DFT results

formula  case  theory  remark  result
reaction Ru(C2H5)Cp(CO)2* → RuCp(CO)2* + C2H5* on Ru(10-15) precovered with 8.9 CO per nm²  surface cell area 1.69 nm²  harmonic transition-state theory on optB88-vdW//rev-vdW-DF2  the same calculation in rev-vdW-DF2 missed its lab check on clean surfaces' barriers; the barrier may be far too high, as the path may not begin at the reactant's lowest pose; any barrier to entering the layer is left out; may be too fast, as any rise to the separated fragments isn't counted  log₁₀ of the reaction probability per gas-surface collision at 300 °C, without blocking by the layer 0.0
surface step chd* → cyclo[CH$_2$CHCHCHCHCH]* + H* on the Rh(111) surface carrying 6.0 preadsorbed Cl per nm²  1.01 nm² cell, chd: 1,3-cyclohexadiene  harmonic transition-state theory on rev-vdW-DF2  this method missed its lab check on clean surfaces' barriers; the layer rearranges into a higher form than its reference, and a lower one may exist; any barrier to entering the layer is left out; may be too fast, as any rise to the separated fragments isn't counted  log₁₀ of the reaction probability per gas-surface collision at 300 °C, without blocking by the layer 0.0
the reaction AlH2(iPr-amd)* → AlH2* + iPr-amd* on Al/Co-terminated CoAl(110)  iPr-amd: N,N'-diisopropylacetamidinate  harmonic transition-state theory on optB88-vdW//rev-vdW-DF2  the same calculation in rev-vdW-DF2 missed its lab check on barriers; only an estimate, as no saddle converged; further bonds break past the saddle  log10 of the reactive sticking coefficient at 300 °C -1.1
the reaction Ti(N(CH3)2)4* → Ti(CH3NCH2)(N(CH3)2)3* + H* on Si-terminated C54-TiSi2(111) precovered with 7.7 CH3 per nm²  1.82 nm² cell  harmonic transition-state theory on RPBE//rev-vdW-DF2  the surface itself rearranges; may be too fast, as any rise to the separated fragments isn't counted  log₁₀ of the reaction probability per gas-surface collision at 300 °C, without blocking by the layer -28.7
H abstraction from (CH$_3$)$_3$CNH$_2$* forming (CH$_3$)$_3$CNH* and H* on Mo(110) functionalized with 2.3 acac per nm²  1.75 nm² cell, acac: acetylacetonate  harmonic transition-state theory on rev-vdW-DF2  this method missed its lab check on clean surfaces' barriers; the layer has a lower arrangement that the search missed; the barrier may be too high, as the path starts above the reactants' lowest state; any barrier to entering the layer is left out; may be too fast, as any rise to the separated fragments isn't counted  log₁₀ of the reaction probability per gas-surface collision at 300 °C, without blocking by the layer -5.5
the reaction Ti(N(CH3)2)2Cl2* → Ti(N(CH3)2)2Cl* + Cl* on Al-terminated Al3Ti(110) precovered with 8.6 C per nm²  1.4 nm² cell  harmonic transition-state theory on RPBE//rev-vdW-DF2  the layer has a lower arrangement that the search missed; the barrier may be too high, as the path starts above the reactants' lowest state; the surface itself rearranges; counts from the reactant's rearranged layer; may include a further rebuilding of the surface; the barrier may be too low, as DFT didn't follow the whole path  log₁₀ of the reaction probability per gas-surface collision at 300 °C, without blocking by the layer 0.0
the reaction CH3OH* → CH3O* + H* on Ir(111) precovered with 1.9 acac per nm²  1.61 nm² cell, acac: acetylacetonate  harmonic transition-state theory on RPBE//rev-vdW-DF2  the barrier may be too high, as the path starts above the reactants' lowest state; any barrier to entering the layer is left out  log₁₀ of the reaction probability per gas-surface collision at 300 °C, without blocking by the layer -9.1
dissociation of adsorbed SiHCl$_3$ into adsorbed SiHCl$_2$ and Cl on CO-precovered Ni/Si-terminated NiSi(111) (8.6 CO/nm²)  surface cell area 1.16 nm²  harmonic transition-state theory on optB88-vdW//rev-vdW-DF2  the same calculation in rev-vdW-DF2 missed its lab check on clean surfaces' barriers; the barrier may be too high, as the path starts above the reactants' lowest state; the surface itself rearranges; the layer rearranges into a higher form than its reference, and a lower one may exist; further bonds break past the saddle  log₁₀ of the reaction probability per gas-surface collision at 300 °C, without blocking by the layer -20.2
AlH(CH$_3$)$_2$* → AlH(CH$_3$)* + CH$_3$* on the Al/Ir-terminated IrAl(110) surface with 3.9 preadsorbed Al atoms/nm²  surface cell area 1.02 nm²  harmonic transition-state theory on r2SCAN+rVV10//rev-vdW-DF2  the same calculation in rev-vdW-DF2 missed its lab check on clean surfaces' barriers; the saddle is mainly another motion than the bond's breaking  log10 of the reactive sticking coefficient at 300 °C 0.0
WF$_6$* → WF$_5$* + F* on Si-terminated tetragonal WSi$_2$(112) with 14.5 preadsorbed Si atoms/nm²  surface cell area 1.24 nm²  harmonic transition-state theory on RPBE//rev-vdW-DF2  the search may have missed a lower arrangement of the layer; the saddle is mainly another motion than the bond's breaking; may be too fast, as any rise to the separated fragments isn't counted  log10 of the reactive sticking coefficient at 300 °C -6.7
elementary step Si$_3$H$_8$* → SiH$_3$SiHSiH$_3$* + H* on the F-precovered (5.1 per nm²) Si-terminated PtSi(011) surface, axes b < a < c  surface cell area 1.58 nm²  harmonic transition-state theory on optB88-vdW//rev-vdW-DF2  the same calculation in rev-vdW-DF2 missed its lab check on clean surfaces' barriers; any barrier to entering the layer is left out  log₁₀ of the reaction probability per gas-surface collision at 300 °C, without blocking by the layer -3.4
reaction Al(CH3)2Cl* → Al(CH3)2* + Cl* on Al-terminated γ-TiAl(110) precovered with 6.6 I per nm²  surface cell area 1.37 nm²  harmonic transition-state theory on RPBE//rev-vdW-DF2  the surface itself rearranges; the layer rearranges into a higher form than its reference, and a lower one may exist; may include a further rebuilding of the surface; any barrier to entering the layer is left out; may be too fast, as any rise to the separated fragments isn't counted  log₁₀ of the reaction probability per gas-surface collision at 300 °C, without blocking by the layer -13.4
SiHCl$_3$* → SiCl$_3$* + H* on I-precovered, Si-terminated NbSi$_2$(10-12) (5.2 I/nm²)  surface cell area 1.53 nm²  harmonic transition-state theory on optB88-vdW//rev-vdW-DF2  the same calculation in rev-vdW-DF2 missed its lab check on clean surfaces' barriers; may be too fast, as any rise to the separated fragments isn't counted  log₁₀ of the reaction probability per gas-surface collision at 300 °C, without blocking by the layer -6.4
dissociation of adsorbed IrCl3 into adsorbed IrCl2 and adsorbed Cl on the Si-terminated (011) surface of IrSi (b < a < c setting) precovered with 12.7 H per nm²  lateral cell area: 1.57 nm²  harmonic transition-state theory on r2SCAN+rVV10//rev-vdW-DF2  the same calculation in rev-vdW-DF2 missed its lab check on clean surfaces' barriers; the barrier may be too high, as the path starts above the reactants' lowest state; no saddle, and the path may rise further; may be too fast, as any rise to the separated fragments isn't counted  log₁₀ of the reaction probability per gas-surface collision at 300 °C, without blocking by the layer 0.0
SiHCl$_3$* → SiCl$_3$* + H* on O-precovered, Si-terminated Mo$_3$Si(110) (16.3 O/nm²)  surface cell area 1.35 nm²  harmonic transition-state theory on rev-vdW-DF2  this method missed its lab check on clean surfaces' barriers; the surface itself rearranges; counts from the reactant's rearranged layer; the top may be too high, as its layer is in a higher form than the reactant's; the search may have missed a lower arrangement of the layer; may include a further rebuilding of the surface; only an estimate, as no saddle converged; may be too fast, as any rise to the separated fragments isn't counted  log₁₀ of the reaction probability per gas-surface collision at 300 °C, without blocking by the layer -10.9
SiHCl$_3$* → SiCl$_3$* + H* on Mo-precovered, Si-terminated tetragonal MoSi$_2$(112) (19.4 Mo/nm²)  surface cell area 1.24 nm²  harmonic transition-state theory on rev-vdW-DF2  this method missed its lab check on clean surfaces' barriers; the path may rise further; only an estimate, as no saddle converged; may be too fast, as any rise to the separated fragments isn't counted; further bonds break past the saddle  log10 of the reactive sticking coefficient at 300 °C 0.0
reaction Ni(tmeda)Cl2* → NiCl2* + tmeda* on Al/Ni-terminated NiAl(110) precovered with 5.5 C2H5 per nm²  1.64 nm² cell, tmeda: tetramethylethylenediamine  harmonic transition-state theory on RPBE//rev-vdW-DF2  the layer has a lower arrangement that the search missed; the search may have missed a lower arrangement of the layer; any barrier to entering the layer is left out; DFT didn't follow the whole path; may be too fast, as any rise to the separated fragments isn't counted; may be bound too weakly, as this method favours another spin  log₁₀ of the reaction probability per gas-surface collision at 300 °C, without blocking by the layer -21.7
reaction Al(N(CH3)2)3* → Al(N(CH3)2)2* + N(CH3)2* on Al-terminated RuAl(100) precovered with 1.9 Me-amd per nm²  1.61 nm² cell, Me-amd: N,N'-dimethylacetamidinate  harmonic transition-state theory on RPBE//rev-vdW-DF2  may be too fast, as any rise to the separated fragments isn't counted  log₁₀ of the reaction probability per gas-surface collision at 300 °C, without blocking by the layer -15.3
SiHCl$_3$* → SiHCl$_2$* + Cl* on I-precovered, Si-terminated TaSi$_2$(10-12) (6.5 I/nm²)  surface cell area 1.53 nm²  harmonic transition-state theory on optB88-vdW//rev-vdW-DF2  the same calculation in rev-vdW-DF2 missed its lab check on clean surfaces' barriers; the surface itself rearranges; the layer rearranges into a higher form than its reference, and a lower one may exist; the search may have missed a lower arrangement of the layer  log₁₀ of the reaction probability per gas-surface collision at 300 °C, without blocking by the layer -26.4
TaF$_5$* → TaF$_4$* + F* on Ta-precovered, Al-terminated Al$_3$Ta(110) (17.9 Ta/nm²)  surface cell area 1.4 nm²  harmonic transition-state theory on optB88-vdW//rev-vdW-DF2  the same calculation in rev-vdW-DF2 missed its lab check on clean surfaces' barriers; may be too fast, as any rise to the separated fragments isn't counted  log10 of the reactive sticking coefficient at 300 °C 0.0
reaction Al(CH3)2Cl* → Al(CH3)2* + Cl* on Al-terminated θ-CuAl2(001) precovered with 2.2 Me-amd per nm²  1.83 nm² cell, Me-amd: N,N'-dimethylacetamidinate  harmonic transition-state theory on rev-vdW-DF2  this method missed its lab check on clean surfaces' barriers; the layer has a lower arrangement that the search missed; counts from the reactant's rearranged layer; the top may be too high, as its layer is in a higher form than the reactant's; may be too fast, as any rise to the separated fragments isn't counted  log₁₀ of the reaction probability per gas-surface collision at 300 °C, without blocking by the layer 0.0
NiCl$_2$* → NiCl* + Cl* on Si-terminated NiSi$_2$(111) with 15.6 Si/nm² preadsorbed  surface cell area 1.15 nm²  harmonic transition-state theory on optB88-vdW//rev-vdW-DF2  the same calculation in rev-vdW-DF2 missed its lab check on clean surfaces' barriers  log10 of the reactive sticking coefficient at 300 °C 0.0